Calculated properties

r2SCAN run on a Ge dangling bond (backed by two Si and one Ge) near the interface of SiO2 on relaxed Si0.5Ge0.5(001), 0.5 Å into the Si0.5Ge0.5 from interface 2, total charge 0, reaction: Ge• + HF → Ge-F + H (remark: one path at one site in one model; not checked against measurements) finished: reaction energy at infinite separation of reactants and products = 1.04 eV